| formula | symmetry | case | theory | remark | result |
|---|---|---|---|---|---|
| alpha-Al$_2$O$_3$ | - | Ga–C defect pair (GaAl–CO), charge +1, spin 1/2, about C1 symmetry, nucleus: O with 1 C at 1.52 Å and 3 Al at 1.86 to 2.08 Å, 1.52 Å from the atom with the most spin | HSE06 | this charge is never the stable one | ¹⁷O hyperfine coupling (A$_{xx}$ + A$_{yy}$ + A$_{zz}$)/3 -4.58 MHz; anisotropic part b of the ¹⁷O hyperfine interaction (A∥ = a$_{iso}$ + 2b) -8.14 MHz; oxygen-17 quadrupole coupling constant (QCC) -8.74 MHz; electric field gradient asymmetry parameter 0.38; ∫(ρ↑ − ρ↓) dV over the atom's Voronoi cell 0.038 electrons; s-orbital spin population in the atom's PAW sphere 0.001 electrons |
| reaction Cl2* → 2 Cl* on Si-terminated C49-TiSi2(021) (axes a < c < b) | - | - | harmonic transition-state theory on r2SCAN+rVV10//rev-vdW-DF2 | the same calculation in rev-vdW-DF2 missed its lab check on barriers; no saddle, as the path falls straight to the products; a reactant or product has no intact minimum | log10(k$_{rev}$/s⁻¹) at 300 °C, per site at unit coverages -28.5 |
| cubic Ag | Fm-3m | substitutional Fe atom (FeAg) | r²SCAN | - | Bader charge on Fe 0.52 e; μ(Fe) 3.15 μB; shortest iron-silver distance 2.85 Å |
| Ni(CO)3 adsorbed on Al-terminated NiAl(100) | - | - | r2SCAN+rVV10//rev-vdW-DF2 | the same calculation in rev-vdW-DF2 missed its lab check; some starts fell apart, so it may be short-lived | formation energy taking Ni(s), CH$_4$(g), H$_2$O(g) and H$_2$(g) as the reference states 4.80 eV |
| one Ir atom filling a single Si vacancy 0.6 Å beneath the Co/Si-terminated (100) facet of CoSi | - | - | RPBE on rescaled rev-vdW-DF2 geometries | the same calculation in rev-vdW-DF2 missed its lab check on pure metals; the clean slab may be magnetic | substitutional formation energy E$_{form}$ (Ir supplied by solid iridium, Si removed to solid silicon) 1.76 eV |
| rutile SnO2 | P42/mnm | W on Sn's site, charge +1, spin 1/2, about D2h symmetry, nucleus: Sn with 6 O at 2.05 to 2.10 Å, 3.22 Å from the atom with the most spin, mean of 2 alike | DD-PBE0 on HSE06 geometries | sensitive to the k-mesh; the isotropic part lacks core polarization | isotropic ¹¹⁹Sn hyperfine coupling constant A$_{iso}$ -1243 MHz; axial component b of the tin-119 hyperfine tensor (A∥ = A$_{iso}$ + 2b) -17.3 MHz |
| Ti substituting for Mo at the coincidence interface of tetragonal MoSi$_2$(110) with bcc Ta(110) | - | solute coverage 1 atom per 1.06 nm², 3:7 coincidence cell, 24.7° rotation, Ta strained 1.4% and -3.1% | RPBE | the same calculation in r2SCAN missed its lab check; an idealized interface, with no sites tried inside the Ta; the conductor would break within itself first | change in ideal work of separation per segregant atom, Rice-Wang thermodynamic model, segregant on the Ta fracture surface (negative if embrittling) 1.88 eV |
| monoclinic ZrO2 | P21/c | Al on Zr's site next to N on O's site, charge -1, spin 1/2, on the O site with 3 Zr at a mean 2.09 Å, about C1 symmetry, nucleus: Zr with 6 O at 2.04 to 2.29 Å and 1 N at 2.20 Å, 2.2 Å from the atom with the most spin | HSE06 | this charge is never the stable one; the isotropic part is numerically unsure by about 3 MHz; the isotropic part lacks core polarization | isotropic ⁹¹Zr HFCC 16.2 MHz |
| amorphous SiO$_2$ slab bearing 4.1 OH per square nanometer of surface | - | band of the bend of OH bonded to Si (mixed with the Si-O stretch of OH bonded to Si; motion of the slab's own bonds; the 3rd highest in wavenumber of 3 such; 3 modes per cell), in-plane cell area of 1.5 nm² | r2SCAN+rVV10 | not checked against measurements; one small patch, and a learned potential made the glass; less sure, as it couples to atoms that were held | IR band intensity per simulation cell (electric field along the surface normal) 120 km/mol |
| cubic MgO | Fm-3m | vacancy–N defect pair (VMg–NO), charge -1, spin 1, about C2v symmetry, nucleus: Mg with 5 O at 2.03 to 2.15 Å and 1 N at 2.19 Å, 2.19 Å from the atom with the most spin, mean of 4 alike | PBEsol on HSE06 geometries | - | C$_Q$(²⁵Mg) -1.98 MHz; ∫(ρ↑ − ρ↓) dV over the atom's Voronoi cell 0.008 electrons |
| cubic ordered Ga$_{0.875}$Al$_{0.125}$As | F-43m | Li-for-Ga substitution (LiGa), ordered alloy, 24g site, 4 As neighbours at a mean 2.46 Å | DD-RSH-CAM | spin-orbit coupling matters here, and is left out; may be too deep | E(2-/-) - E$_{VBM}$ 0.43 eV; E$_{CBM}$ - E(2-/-) 1.27 eV |
| monoanion [Pt(C$_3$H$_2$O$_4$)(OH)(H$_2$O)]⁻ in water solution | - | square planar, singlet, ligand bound by 2 carboxyl O; ligand, in any protonation state: malonate | ωB97M-V/SMD//B3LYP-D4 with no outer waters | - | intrinsic atomic orbital partial charge on platinum 0.87 e; net IAO partial charge on the bound malonate -1.44 e; net charge on the water ligand from IAO population analysis 0.20 e; IAO partial charge of the OH ligand -0.63 e; most positive IAO partial charge among the hydrogen atoms 0.449 e |
| 3-atom Mn cluster on the Rh(111) surface | - | lowest-energy geometry found, no chemical reaction with the support | RPBE | the same calculation in r2SCAN+rVV10 missed its lab check | −E$_{form}$ per atom of the adsorbed cluster, relative to isolated adatoms (positive = stable) 0.14 eV; energy required to detach a single atom from the cluster onto the bare surface as an isolated adatom 0.31 eV; average binding energy per atom of the supported cluster, free-atom reference (positive = bound) 3.20 eV |
| In-Ga-Zn oxide (amorphous, 1:3:2 metal atomic ratio) | - | Ga atom (bonded to 4 O; 3.47 Å from the defect) at interstitial H (charge +1; as a hydroxyl; nearest metals Ga at 2.5 Å, Ga at 2.5 Å, Ga at 3.3 Å, Zn at 3.4 Å and Ga at 3.5 Å) | r²SCAN | such values missed their lab check; a learned potential made the glass | C_Q (e²qQ/h) of ⁷¹Ga 23.1 MHz; quadrupolar asymmetry parameter η$_Q$ 0.36 |
| hexagonal NbSi$_2$ | P6$_2$22 | suspended 0.87 nm diameter [0001]-oriented nanowire, 27 atoms per unit cell, composition Nb$_9$Si$_{18}$, T = 300 K, transport along the wire axis | PBEsol on rescaled r2SCAN geometries | not checked against measurements; partly reconstructed from the ideal cut; functionals differ widely on its moments; very sensitive to the Fermi level | ballistic conductance 1.53 G₀; ballistic conductance per unit area 0.200 ×10¹⁵ S/m²; ballistic conductance per area normalized to the bulk value 0.568; CRTA conductivity divided by the bulk value at identical τ 0.142 |
| gaseous APTES | - | name: (3-aminopropyl)triethoxysilane | G0W0@ωB97X-D3(BJ)//ωB97X-D3(BJ) | not checked against measurements | ionisation energy of occupied level 23, counted from the highest, degenerate levels grouped 20.6 eV; ionisation energy of occupied level 24, counted from the highest, degenerate levels grouped 21.6 eV; ionisation energy of occupied level 25, counted from the highest, degenerate levels grouped 24.1 eV; ionisation energy of occupied level 26, counted from the highest, degenerate levels grouped 27.4 eV; ionisation energy of occupied level 27, counted from the highest, degenerate levels grouped 30.8 eV; ionisation energy of occupied level 28, counted from the highest, degenerate levels grouped 31.6 eV |
| Si dangling bond with two Si and one O back bonds near the Si(001)/SiO$_2$ interface | - | 1.2 Å into the Si from interface 1, total charge 0, reaction: Si-Cl + H2O → Si-OH + HCl | HISS | one path at one site in one model; an end point may not be fully relaxed; not checked against measurements | forward energy barrier 1.22 eV; reverse barrier 0.09 eV; reaction energy (negative = exothermic) 1.13 eV |
| hexagonal V$_2$AlC | P6$_3$/mmc | Cl in an interstitial position ($\mathrm{Cl_{i}}$), energetically preferred site, Cl with 3 Al and 2 V neighbors, referenced to Cl$_2$ gas | PBEsol on rescaled r2SCAN geometries | not checked against measurements | dissolution energy neglecting zero-point vibrations 2.98 eV; ZPE-corrected solution energy (ZPE from r2SCAN) 3.03 eV |
| exchange reaction HfI$_4$(g) + Al(N(CH$_3$)$_2$)3(g) → Hf(N(CH$_3$)$_2$)I3(g) + Al(N(CH$_3$)$_2$)2I(g) | - | - | ωB97X-D3(BJ) | - | internuclear separation of the reacting Hf–I bond in the first reactant 2.64 Å; BO_Mayer(Hf–I) of the reacting bond in reactant 1 1.26; Hirshfeld partial charge on the Hf atom of the first reactant 0.39 e; Al–N interatomic distance for the bond undergoing reaction in the second reactant 1.78 Å; Mayer bond order of the second reactant's reacting aluminum–nitrogen bond 1.11; Hirshfeld partial charge on the Al atom of the second reactant 0.58 e |
| Ga$_2$O$_3$ with an amorphous structure | - | Ga atom (bonded to 4 O; 1.63 Å from the defect) at an O vacancy (charge +2; the missing O was bonded to 3 Ga; nearest metals Ga at 1.6 Å, Ga at 2.5 Å, Ga at 2.7 Å, Ga at 3.2 Å and Ga at 3.3 Å) | r²SCAN | not checked against measurements; a learned potential made the glass; without the cell's charged background, about 0.2 eV higher per unit of positive charge; with the core hole its sign may differ | initial-state contribution to the Ga 1s binding energy shift from the average over Ga atoms in the defect-free film 0.74 eV; Ga 1s binding energy shift without final-state effects, relative to the same atom in the absence of the defect 0.69 eV |
| hydrolytic transition state of the Ta-O bond of cluster TaO(OH)$_2$-OTaO(OH)$_2$ (Ta$_2$O$_5$ model) in water | - | no further explicit waters, etchant at 1 mol/L, hydrolysis; at this point: Ta-O breaks | B3LYP-D4/C-PCM | - | Ta(central)–O(leaving) bond length 3.083 Å; unsigned wavenumber of the imaginary mode 68 cm⁻¹ |
| CO on GaAs(110) with every top Ga capped by one OH and every top As capped by one H | - | coverage 0.74 per nm², reacted: CHO2 (with OH from the surface, on Ga) | rev-vdW-DF2//r2SCAN+rVV10 | not checked against measurements; the surface is metastable, as it has a lower form; other products may be lower | adsorption energy of the reacted state relative to the gas-phase molecule (negative if exothermic) -1.08 eV |
| reaction Ru(CH3)Cp(CO)2* → Ru(CH3)Cp(CO)* + CO* on Ru(0001) precovered with 6.3 CH3 per nm² | - | in-plane cell area 1.59 nm² | harmonic transition-state theory on optB88-vdW//rev-vdW-DF2 | the same calculation in rev-vdW-DF2 missed its lab check on clean surfaces' barriers; the layer rearranges into a higher form than its reference, and a lower one may exist; the search may have missed a lower arrangement of the layer; any barrier to entering the layer is left out; may be too fast, as any rise to the separated fragments isn't counted | log10(s$_r$) at 300 °C, with s$_r$ the reactive sticking coefficient without blocking by the layer 0.0 |
| water attack facilitated by H$_3$PO$_4$(aq) on the SiN_x model cluster Si(NH$_2$)$_2$F-NH$_2$ with rupture of the Si–N bond | - | explicit solvation by 3 further H2O, 1 mol dm⁻³ etchant, by an associative mechanism | LC-ωPBE-D3(BJ)/SMD//B3LYP-D4 | this method missed its lab check; another of the molecules may react from a side branch more easily; ωB97M-V's Si-N barriers are far below those from measured etch rates | largest free energy barrier at 25 °C measured from the reactants or any preceding minimum 48.9 kJ mol⁻¹; log10 of the per-bond transition state theory rate in s⁻¹ at 25 °C in 1 M etchant 4.2 |